First-principles data

At the DFT (r2SCAN) level, an O atom (bonded to 1 In, 1 Ga and 1 Zn; 3.29 Å from the defect) at an O vacancy holding two H (charge 0; as two H on metals; the missing O was bonded to 2 In and 1 Ga; nearest metals Ga at 1.8 Å, In at 2.3 Å, In at 2.4 Å, Ga at 3.2 Å and Ga at 3.4 Å) in reduced-density amorphous InGaZnO4 (ρ = 5.24 g cm⁻³) (remark: such values missed their lab check; a learned potential made the glass) shows a C_Q(¹⁷O) of 4.47 MHz and an electric field gradient asymmetry parameter of 0.18. At the LAK on r2SCAN geometries level, an O atom (bonded to 1 Ga and 3 Zn at 1.88 to 2.17 Å) in amorphous indium gallium zinc oxide with an atomic ratio of In:Ga:Zn = 1:3:6 (defect-free, quenched sample 4) (remark: such values missed their lab check; a learned potential made the glass) shows a C_Q(¹⁷O) of 3.30 MHz. According to LAK on r2SCAN geometries, an O atom (bonded to 2 Ga and 1 Zn; 3.67 Å from the defect) at an O vacancy holding one H (charge +1; as H on metal; the missing O was bonded to 3 Ga and 1 Zn; nearest metals Ga at 1.8 Å, Ga at 2.2 Å, Ga at 2.3 Å, Zn at 2.3 Å and Ga at 2.9 Å) in amorphous In-Ga-Zn oxide (In:Ga:Zn = 1:3:2) (remark: such values missed their lab check; a learned potential made the glass) has a C_Q(¹⁷O) of 5.20 MHz. At the r2SCAN with semicore states level, an O atom (bonded to 2 In and 2 Zn at 1.92 to 2.24 Å) in amorphous In-Ga-Zn oxide (In:Ga:Zn = 3:1:1) (defect-free, quenched sample 3) (remark: such values missed their lab check; a learned potential made the glass) shows a C_Q(¹⁷O) of 2.13 MHz. At the DFT (r2SCAN) level, an O atom (bonded to 3 In and 1 Zn; 3.32 Å from the defect) at an O vacancy holding one H (charge +1; as H on metal; the missing O was bonded to 2 In and 1 Ga; nearest metals Ga at 2.0 Å, In at 2.4 Å, In at 2.7 Å, In at 3.1 Å and In at 3.3 Å) in amorphous indium gallium zinc oxide with an atomic ratio of In:Ga:Zn = 10:1:1 (remark: such values missed their lab check; a learned potential made the glass) shows a C_Q(¹⁷O) of 2.21 MHz and an electric field gradient asymmetry parameter of 0.82. According to r2SCAN with semicore states, an O atom (bonded to 1 In and 2 Ga at 1.82 to 2.24 Å) in amorphous indium gallium zinc oxide with an atomic ratio of In:Ga:Zn = 1:2:1 (defect-free, quenched sample 4) (remark: such values missed their lab check; a learned potential made the glass) has a C_Q(¹⁷O) of 5.62 MHz. According to LAK on r2SCAN geometries, an O atom (bonded to 4 In; 3.59 Å from the defect) at an O vacancy holding one H (charge -1; as H on metal; the missing O was bonded to 3 In; nearest metals In at 1.4 Å, In at 1.9 Å, In at 2.3 Å, In at 3.1 Å and In at 3.8 Å) in amorphous In2O3 (remark: such values missed their lab check; a learned potential made the glass; metals trap two of the electrons, and in HSE06 such forms are almost never as stable as charge +1) has a C_Q(¹⁷O) of 2.34 MHz. At the DFT (r2SCAN) level, an O atom (bonded to 2 In, 1 Ga and 1 Zn at 1.90 to 2.15 Å) in amorphous indium gallium zinc oxide with an atomic ratio of In:Ga:Zn = 3:1:2 (defect-free, quenched sample 3) (remark: such values missed their lab check; a learned potential made the glass) shows a C_Q(¹⁷O) of 1.36 MHz and an electric field gradient asymmetry parameter of 0.21. At the r2SCAN with semicore states level, an O atom (bonded to 1 Ga and 3 Zn at 1.92 to 2.24 Å) in amorphous indium gallium zinc oxide with an atomic ratio of In:Ga:Zn = 1:1:4 (defect-free, quenched sample 1) (remark: such values missed their lab check; a learned potential made the glass) shows a C_Q(¹⁷O) of 1.69 MHz. At the HSE06 on r2SCAN geometries level, an O atom (bonded to 1 In and 3 Zn; 3.81 Å from the defect) at interstitial H (charge +1; as a hydroxyl; nearest metals In at 2.5 Å, In at 2.7 Å, In at 2.8 Å, Zn at 2.8 Å and In at 2.9 Å) in amorphous In-Ga-Zn oxide (In:Ga:Zn = 2:1:2) (remark: such values missed their lab check; a learned potential made the glass; includes a lasting rearrangement of the glass) shows a C_Q(¹⁷O) of -2.63 MHz. According to LAK on r2SCAN geometries, an O atom (bonded to 1 In and 3 Zn; 3.69 Å from the defect) at interstitial H (charge +1; as a hydroxyl; nearest metals Zn at 2.4 Å, Zn at 2.4 Å, Zn at 2.4 Å, In at 2.5 Å and In at 2.7 Å) in amorphous ternary oxide containing indium and zinc in a mole ratio of 1 to 3 (remark: such values missed their lab check; a learned potential made the glass) has a C_Q(¹⁷O) of 3.30 MHz. According to HSE06 on r2SCAN geometries, an O atom (bonded to 3 Ga; 3.89 Å from the defect) at interstitial H (charge -1; as a hydroxyl; nearest metals Ga at 2.4 Å, Ga at 2.5 Å, Ga at 2.9 Å, In at 3.1 Å and Ga at 3.3 Å) in amorphous In-Ga-Zn oxide (In:Ga:Zn = 1:4:1) (remark: such values missed their lab check; a learned potential made the glass; metals trap two of the electrons, and in HSE06 such forms are almost never as stable as charge +1) has a C_Q(¹⁷O) of 6.04 MHz. According to HSE06 on r2SCAN geometries, an O atom (bonded to 2 Ga and 1 Zn; 3.72 Å from the defect) at an O vacancy (charge 0; the missing O was bonded to 1 In, 1 Ga and 2 Zn; nearest metals Zn at 1.8 Å, Ga at 2.1 Å, In at 2.5 Å, Zn at 2.6 Å and Zn at 2.9 Å) in amorphous In-Ga-Zn oxide (In:Ga:Zn = 1:1:2) (remark: such values missed their lab check; a learned potential made the glass) has a C_Q(¹⁷O) of 4.61 MHz. At the DFT (r2SCAN) level, an O atom (bonded to 2 In and 2 Zn; 3.32 Å from the defect) at interstitial H (charge -1; as a hydroxyl; nearest metals Ga at 2.3 Å, Zn at 2.5 Å, In at 2.7 Å, In at 2.8 Å and Zn at 2.8 Å) in amorphous indium gallium zinc oxide with an atomic ratio of In:Ga:Zn = 2:1:1 (remark: such values missed their lab check; a learned potential made the glass; it may ionize in a larger cell; metals trap two of the electrons, and in HSE06 such forms are almost never as stable as charge +1; includes a lasting rearrangement of the glass; the sign means little, as η is near 1) shows a C_Q(¹⁷O) of 1.50 MHz and an electric field gradient asymmetry parameter of 0.93. According to LAK on r2SCAN geometries, an O atom (bonded to 3 Ga; 2.56 Å from the defect) at interstitial H (charge -1; as a hydroxyl; nearest metals Ga at 2.0 Å, Ga at 2.5 Å, Ga at 2.5 Å, Ga at 3.1 Å and Ga at 3.7 Å) in Ga2O3 in the amorphous phase (remark: such values missed their lab check; a learned potential made the glass; metals trap two of the electrons, and in HSE06 such forms are almost never as stable as charge +1) has a C_Q(¹⁷O) of 5.06 MHz. According to HSE06 on r2SCAN geometries, an O atom (of a hydroxyl; neighbours Ga at 1.97 Å (which has 5 O), Ga at 1.99 Å (5 O), Zn at 2.37 Å (5 O); H at 0.990 Å; 0.99 Å from the defect) at interstitial H (charge +1; as a hydroxyl; nearest metals Ga at 2.3 Å, Ga at 2.5 Å, Ga at 2.5 Å, In at 2.6 Å and Zn at 3.0 Å) in amorphous indium gallium zinc oxide with an atomic ratio of In:Ga:Zn = 2:2:1 (remark: such values missed their lab check; a learned potential made the glass) has a C_Q(¹⁷O) of -5.07 MHz and an electric field gradient asymmetry parameter of 0.43. At the DFT (r2SCAN) level, an O atom (bonded to 3 In and 1 Zn; 3.60 Å from the defect) at an O vacancy (charge +2; the missing O was bonded to 4 In; nearest metals In at 2.4 Å, In at 2.4 Å, In at 2.5 Å, In at 2.7 Å and Zn at 3.0 Å) in amorphous ternary oxide containing indium and zinc in a mole ratio of 1 to 2 (remark: such values missed their lab check; a learned potential made the glass; the structure isn't a minimum in HSE06) shows a C_Q(¹⁷O) of 2.83 MHz and an electric field gradient asymmetry parameter of 0.16. According to r2SCAN with semicore states, an O atom (bonded to 3 In at 2.05 to 2.08 Å) in amorphous ternary oxide containing indium and zinc in a mole ratio of 5 to 1 (defect-free, quenched sample 1) (remark: such values missed their lab check; a learned potential made the glass) has a C_Q(¹⁷O) of 6.17 MHz. At the HSE06 on r2SCAN geometries level, an O atom (bonded to 1 In and 2 Ga; 2.88 Å from the defect) at interstitial H (charge +1; as a hydroxyl; nearest metals Ga at 2.4 Å, In at 2.6 Å, Ga at 2.9 Å, In at 3.0 Å and In at 3.2 Å) in amorphous ternary oxide containing indium and gallium in a mole ratio of 1 to 1 (remark: such values missed their lab check; a learned potential made the glass) shows a C_Q(¹⁷O) of 5.48 MHz. According to HSE06 on r2SCAN geometries, an O atom (bonded to 2 In and 2 Ga at 1.89 to 2.42 Å) in amorphous indium gallium zinc oxide with an atomic ratio of In:Ga:Zn = 4:2:3 (defect-free, quenched sample 4) (remark: such values missed their lab check; a learned potential made the glass) has a C_Q(¹⁷O) of -2.12 MHz. At the HSE06 on r2SCAN geometries level, an O atom (bonded to 4 Zn at 1.93 to 1.96 Å) in amorphous ternary oxide containing gallium and zinc in a mole ratio of 1 to 5 (defect-free, quenched sample 2) (remark: such values missed their lab check; a learned potential made the glass) shows a C_Q(¹⁷O) of -1.34 MHz. At the DFT (r2SCAN) level, an O atom (bonded to 3 In and 1 Zn; 3.79 Å from the defect) at an O vacancy (charge 0; the missing O was bonded to 1 In and 3 Zn; nearest metals Zn at 1.4 Å, Zn at 1.8 Å, Zn at 1.9 Å, In at 2.3 Å and Zn at 3.0 Å) in amorphous In-Zn oxide (In:Zn = 1:1) (remark: such values missed their lab check; a learned potential made the glass) shows a C_Q(¹⁷O) of 1.72 MHz and an electric field gradient asymmetry parameter of 0.80. At the DFT (r2SCAN) level, an O atom (bonded to 2 In and 1 Ga; 2.78 Å from the defect) at an O vacancy (charge 0; the missing O was bonded to 4 In; nearest metals In at 1.9 Å, In at 2.1 Å, In at 2.2 Å, Ga at 3.3 Å and In at 3.6 Å) in amorphous ternary oxide containing indium and gallium in a mole ratio of 1 to 2 (remark: such values missed their lab check; a learned potential made the glass) shows a C_Q(¹⁷O) of 5.57 MHz and an electric field gradient asymmetry parameter of 0.05.